r2SCAN gives OSrTeZn in Pnma an average net Bader charge per Sr atom of 1.54 e, an average net Bader charge per Zn atom of 0.96 e, an average net Bader charge per O atom of -1.36 e and an average net Bader charge per Te atom of -1.14 e.
r2SCAN gives AgBaO₆Se₂ in C2/c an average net Bader charge per Ag atom of 0.99 e, an average net Bader charge per Ba atom of 1.71 e, an average net Bader charge per Se atom of 2.02 e and an average net Bader charge per O atom of -1.12 e.
r2SCAN gives Co₃Cr in Pmmn an average net Bader charge per Cr atom of 0.75 e and an average net Bader charge per Co atom of -0.25 e.
r2SCAN gives Al₅Pd₆Sc in Cmmm an average net Bader charge per Sc atom of 1.63 e, an average net Bader charge per Pd atom of -1.67 e and an average net Bader charge per Al atom of 1.67 e.